Within r2SCAN+rVV10, a short-circuited Ru(0001)/Hf0.5Zr0.5O2(111)/Ru(0001) capacitor with a polar Pca2_1 film (6 cation planes thick, ordered alloy, hcp Ru strained to fit the film, abrupt single-domain model, polarization counted from cubic fluorite, with La in place of all the outermost cations and 1/2 O removed for each outermost cation at its top interface, polarized away from the top interface, planes counted from the interface that the polarization points away from) (remark: not checked against measurements) is found to have an electronic density of states D(E_F) in cation layer 1 of 0.058 per eV per cation, an electronic density of states D(E_F) in cation layer 2 of 0.0013 per eV per cation, an electronic density of states D(E_F) in cation layer 3 of 8.7e-05 per eV per cation, an electronic density of states D(E_F) in cation layer 4 of 0.00031 per eV per cation, an electronic density of states D(E_F) in cation layer 5 of 0.0057 per eV per cation and an electronic density of states D(E_F) in cation layer 6 of 0.12 per eV per cation.
a Hf0.5Zr0.5O2(100) thin-film capacitor (tetragonal P42/nmc polymorph) with Ti-terminated TiN(111) electrodes at zero bias (short circuit) (8 cation planes thick, ordered alloy, clamped to the polar phase's lattice, pseudocubic indices, fourfold axis in the plane along the polar phase's long axis, rock-salt TiN strained to fit the film, abrupt single-domain model, planes counted from an interface, mean of both sides) was studied in r2SCAN+rVV10 (remark: not checked against measurements), where its electronic density of states D(E_F) in cation layer 1 equals 0.325 per eV per cation, its electronic density of states D(E_F) in cation layer 2 equals 0.0335 per eV per cation, its electronic density of states D(E_F) in cation layer 3 equals 0.0033 per eV per cation and its electronic density of states D(E_F) in cation layer 4 equals 0.000385 per eV per cation.